First-principles data

Al/V co-substituted Pca2₁ HfO$_{2}$ (Al on 9.38% of cation sites, V on 9.38% of cation sites), fully relaxed Hf$_{26}$Al$_{3}$V$_{3}$O$_{64}$ supercell, one special quasi-random structure by PBEsol (remark: linear only in small fields) -> direction-averaged clamped-strain static permittivity 38.4, static dielectric tensor component ε$_{11}$ at fixed strain, with 1 along the long axis a 44.0, static dielectric tensor component ε$_{22}$ at constant strain 29.7, κ along the polar axis c (static, fixed strain) 41.5
8-formula-unit perovskite BaTiO$_{3}$ cell containing 1 Zn in place of Ti and 1 vacant O site, Cm symmetry, lowest in energy of the configurations tested, zero-stress cell, axes a$_{pc}$ ≤ b$_{pc}$ ≤ c$_{pc}$, single domain at constant strain and 0 K by PBEsol (remark: the same calculation in r2SCAN+rVV10 missed its lab check; the cell is polar, so this may be a frozen ferroelectric's response) -> mean static dielectric constant ε$_{0}$ 78.7, total (electronic + ionic) dielectric constant along a 98.9, b-axis static k value 98.9, c-axis static dielectric constant 38.3
(Sc, W)-codoped t-ZrO$_{2}$ (P42/nmc) with dopants on 6.25% and 3.12% of cation sites, respectively, fully relaxed Zr$_{29}$Sc$_{2}$WO$_{64}$ supercell, one special quasi-random structure by LDA (remark: the same calculation in r2SCAN+rVV10 missed its lab check; the cell is held, and may deform if free) -> direction-averaged clamped-strain static permittivity 41.8, minimum principal value of the static relative permittivity tensor at fixed strain 22.8, intermediate principal value of the clamped static dielectric tensor 49.2, maximum principal value of the clamped static dielectric tensor (constant strain) 53.5
(Ca, Ta) co-doped monoclinic Hf$_{0.5}$Zr$_{0.5}$O$_{2}$ (P21/c) with 6.25% Ca and 12.5% Ta on the cation sites, fully relaxed Hf$_{13}$Zr$_{13}$Ta$_{4}$Ca$_{2}$O$_{64}$ supercell, one special quasi-random structure by PBEsol -> direction-averaged clamped-strain static permittivity 20.1, minimum principal value of the static relative permittivity tensor at fixed strain 16.3, intermediate principal value of the clamped static dielectric tensor 20.9, maximum principal value of the clamped static dielectric tensor (constant strain) 23.1